Simulation summary

| compound | symmetry | system | functional | remark | result |
|---|---|---|---|---|---|
| amorphous InGaZnO4 of low density (5.53 g/cm³) | - | O atom (bonded to 4 In; 2.91 Å from the defect) at an O vacancy (charge +2; the missing O was bonded to 2 In and 2 Zn; nearest metals In at 2.0 Å, Zn at 2.5 Å, In at 2.6 Å, Zn at 3.1 Å and Zn at 3.3 Å) | HSE06 on r2SCAN geometries | such values missed their lab check; a learned potential made the glass; includes a lasting rearrangement of the glass | ¹⁷O QCC (C_Q) 2.87 MHz |
| bare Ru(0001) | - | reaction C5H9O2* → C5H9O* + O* at a full inhibitor layer of pivalic acid (bound by tBuCOOH → C5H9O2* + ½ H2; 3.8 per nm²), 1.57 nm² cell | optB88-vdW//r2SCAN+rVV10 | r2SCAN+rVV10 missed its lab check on layers' densities and losses; the products may lie far above their lowest places | reaction energy to the adsorbed products 0.48 eV |
| aqueous cleavage of the Si-O bond of Si(CH3)(OH)2-OSiH3 (a cluster model of a low-k organosilicate) by water (helped by F⁻) | - | 3 additional explicit H₂O, etchant at 1 mol L⁻¹, associative reaction path | r2SCAN-D4/SMD//B3LYP-D4 | this method missed its lab check; the change with temperature is unreliable; a lower path may exist | decadic logarithm of the Eyring–Polanyi rate per bond in s⁻¹ at 80 °C with etchant at 1 mol dm⁻³ -2.7 |
| polar Pca2₁ phase of ZrO$_{2}$ with 9.38 cat.% Be and compensating vacancies on 4.69% of O sites | - | fully relaxed, single Zr$_{29}$Be$_{3}$O$_{61}$ SQS | PBEsol | not checked against measurements; a more distorted form of the stress-free polar phase is lower | lattice constant a 5.235 Å; b lattice parameter 5.058 Å; unit-cell parameter c 5.073 Å |
| O dangling bond (backed by one Si) near the interface of SiO2 on the polar faces of 4H-SiC | - | 3.3 Å into the amorphous SiO2 from interface 1, the Si face, (0001), of 4H-SiC against SiO2, total charge 0, reaction: O-H → bare O + H on a nearby anion | r2SCAN | one path at one site in one model; the products have a lower arrangement; only H's modes are counted, with one too many at the saddle; not checked against measurements | vibrational zero-point term in the forward activation barrier for ¹H -0.069 eV; zero-point vibrational energy (ZPVE) correction to the forward barrier height, deuterium case -0.049 eV; zero-point vibrational energy correction to the reverse activation barrier, ordinary hydrogen (¹H) -0.075 eV; ZPE correction to the reverse activation energy (D) -0.053 eV; ZPE correction to the reaction energy (H) 0.006 eV; ΔE$_{ZPE}$ (reaction, D) 0.004 eV |
| (101)-oriented α-cristobalite SiO$_{2}$ with a single-silanol surface concentration of 4.9 × 10¹⁴ cm⁻² | - | surface Si atom (bonded to 3 O, and to F of the adsorbate; 1.8 Å below the adsorbate-free surface's top heavy atom) beside reacted ClF3 (split into ClF2HO (with OH from the slab, with no bond to the surface) and F (on Si)), adsorbed at an areal density of 0.61/nm² | r2SCAN ΔSCF on r2SCAN+rVV10 geometries | its lab check passed, but had no case like this; other products may be lower | Si 2p3/2 XPS binding energy referred to the vacuum level of the surface before adsorption and calibrated to a single measured peak 109.11 eV; Si 2p3/2 binding energy shift relative to the substrate peak 0.46 eV; initial-state component of the Si 2p3/2 binding energy shift with respect to the substrate line 0.27 eV; final-state (screening) contribution to the Si 2p3/2 binding energy shift from the substrate line 0.19 eV |
| Si$_{0.5}$Ge$_{0.5}$(100) 2×1 with a single Cl bonded to each dimer atom | - | etch step (*Si)SiCl3 → *SiCl + SiCl2(g) (SiCl2 leaving; once the site has reacted with 2 Cl2), lateral cell area of 1.22 nm² | ωB97M-V//r2SCAN+rVV10 | not checked against measurements; includes the strain of a crowded layer; one random arrangement of the alloy | reaction energy to separated products at the most favourable site found 0.68 eV; ΔE$_{rxn}$ before desorption of the products 0.48 eV |
| 4H-SiC | P63mc | interstitial H next to interstitial O, 4H polytype, charge +1, on the C site with 4 Si at 1.88 to 1.90 Å, atom: C with 1 H at 1.09 Å, 1 O at 1.42 Å and 2 Si at 1.83 to 1.84 Å, 1.1 Å from the defect | r2SCAN | - | net Bader charge on C in the ground state -0.83 e; Bader charge difference Δq of C (defective minus pristine crystal) 1.90 e |